We ran PBE on chalcopyrite BeSiN2 in I-42d and found that its ΔEf is -1.22 eV atom⁻¹.